Computed values

Compound; Space group; System; Theory; Remark; Result; expt.
In2HfZrSi2; P-3m1; -; LAK; -; electronic density of states near the Fermi level (within about 0.2 eV) 0.621 states/eV per atom; -
TaScBa2O6; #123; -3.6% equibiaxial strain in (001), other strain components zero; DFT-r2SCAN; doubtful; electron effective mass m* 0.44 m0; -
ordered InP0.8As0.2; #44; uniaxially strained by +3% along [010]; DFT-PBE; doubtful: the gap is so narrow that the bands may be crossed or inverted; calculated smallest valence-to-conduction band gap at the same k-point 0.096 eV; -
Al8CuRuIr2; #65; -; WC; doubtful: it includes the strain energy of another functional's geometry; formation energy -0.44 eV atom⁻¹; -
Sr2SnTiO6; Fm-3m; +2.4% uniaxial strain along [110], other dimensions held; PET-OMAD-S+D3(BJ) (machine-learned potential); -; "energy relative to the unstrained structure 6.507 meV per atom; σ_uniaxial (tensile > 0) 6.854 GPa"; -
Cu5Ca; #191; -; RPBE; -; cell volume per atom 16.1 A^3/atom; -
IrPtSi2; #31; biaxially strained by -1% in the (001) plane; DFT-PBE; -; "electronic density of states near the Fermi level (within about 0.2 eV) 0.142 states/eV per atom; energy relative to the unstrained structure 3.359 meV per atom; half-trace of the in-plane stress tensor (compression negative) -3.645 GPa"; -
Ni2PdTiSi4; #6; strained +5.4% in shear between [001] and [010]; DFT-PBEsol; -; "electronic density of states near the Fermi level (within about 0.2 eV) 0.567 states/eV per atom; energy relative to the unstrained structure 5.541 meV per atom; shear stress σ_s 2.206 GPa"; -
AuPt; #166; -; PBE+rVV10L; -; cell volume per atom 16.5 A^3/atom; -
Hf2NbO6; P-3m1; -0.75% uniaxial strain along [1-100]; PET-OMAD-S (machine-learned potential); -; cell volume per atom 10.4 A^3/atom; -
ordered Sc0.5In0.5N; #10; -; DFT (LDA); -; calculated energy band gap 1.11 eV; -
NiAuO2; #194; uniaxially strained by -1.5% along [1-100]; DFT (LDA); -; "electronic density of states near the Fermi level (within about 0.2 eV) 0.627 states/eV per atom; electron spin polarization in an energy window around E_F 37.38 %; largest single-site spin moment (m_max) 0.365 μ_B"; -
TiTaO4; P-4m2; -; DFT-PBEsol; -; net magnetization 0.15 μ_B/atom; -
CdZnTe2; R3m; -; DFT-PBE; -; "lattice parameter a 4.519 Å; lattice parameter c 22.27 Å; mass per unit volume 5.478 g/cm³; average distance from each atom to its closest neighbor 2.726 Å"; -
Ti2TaHfSi4; #25; -; DFT-PBE; -; electronic density of states near the Fermi level (within about 0.2 eV) 0.576 states/eV per atom; -
ordered ZnSe0.5Te0.5; #156; -; RPBE; -; "C13 22.06 GPa; C33 87.93 GPa; C44 19.08 GPa; Poisson's ratio (Hill) 0.277; longitudinal sound velocity v_l (polycrystalline) 3.792 km/s; speed of sound (shear waves, polycrystal) 2.107 km/s"; -
ordered Zr0.5Ti0.5Si; #47; external pressure of 8 GPa; r²SCAN+rVV10; -; "electronic density of states near the Fermi level (within about 0.2 eV) 0.434 states/eV per atom; mean Fermi speed 5.583 10⁵ m/s"; -
lanthanum aluminum oxide; #156; -; DFT (LDA); -; "mass per unit volume 5.634 g/cm³; average distance from each atom to its closest neighbor 2.042 Å; lattice parameter a 3.510 Å; lattice parameter c 5.908 Å; mean Al-site bond distance (CN = 4) 1.963 Å"; LaAlO3 (pseudocubic perovskite, R-3c): density 6.51 g/cm³ (single crystal, 298 K)
Ni2BaGeAs; #8; -; LAK; -; calculated energy band gap 0.00 eV; -
niobium phosphide; #109; -; PET-OMAD-S (machine-learned potential); -; cell volume per atom 15.6 A^3/atom; -
ordered Sn0.125Si0.875C; #6; strained +2.25% in shear between [010] and [001]; DFT-PBEsol; -; electron effective mass m* 0.35 m0; -
ordered GaP0.25Sb0.5As0.25; #6; -; DFT-PBE; -; cell volume per atom 26.1 A^3/atom; -
SnAu2MnY; #136; -; DFT-PBE; -; net magnetization 0.81 μ_B/atom; -
ordered GaAs0.25Sb0.75; #160; -; DFT (LDA); -; formation energy -0.17 eV atom⁻¹; -
VTiMn2O6; #2; -; PBE+U; -; net magnetization 0.00 μ_B/atom; -
Na2NiV2O7; P1; -; DFT-r2SCAN; -; largest single-site spin moment (m_max) 1.670 μ_B; -
VNb3Se8; #156; strained +3.38% in shear between [0001] and [1-100]; DFT-HSE06; -; calculated energy band gap 0.00 eV; -
ZnMg2O3; #164; biaxially strained by +1% in the (11-20) plane; HSE06@PBE; -; calculated smallest valence-to-conduction band gap at the same k-point 4.911 eV; -
ordered Si0.5Ge0.25Sn0.25; #156; uniaxially strained by +1.5% along [0001]; DFT-r2SCAN; -; cell volume per atom 24.4 A^3/atom; -
Cu2PN2Br; #187; -; DFT-PBEsol; -; cell volume per atom 11.8 A^3/atom; -
galena (lead sulphide); #225; biaxially strained by +0.5% in the (001) plane; GW (G₀W₀@PBE); -; calculated energy band gap 0.85 eV; unstrained PbS (Fm-3m): band gap 0.41 eV (bulk)
ordered In0.25Ga0.25Al0.5N; #156; uniaxially strained by -0.5% along [1-100]; GLLB-SC; -; calculated smallest valence-to-conduction band gap at the same k-point 2.369 eV; -